First-principles data

a-InGaZnO4 (cooled at 3 K/ps) with interstitial H, 168-atom sample no. 2 / HISS (remark: a learned potential made the glass; not checked against measurements) / transition level below conduction band (+1/-1, between each charge's most stable site, counting only the hydride at -1): -0.52 eV / transition level below conduction band (+1/-1, between each charge's most stable site): -0.42 eV